According to PET-OMat-S (machine-learned potential), V_Ge^{0} (site 4 of 5) in Ge5Si7 [P3m1] (supercell size: 36 atoms, chemical potential limit: Si-rich) has a ΔEf of 3.48 eV.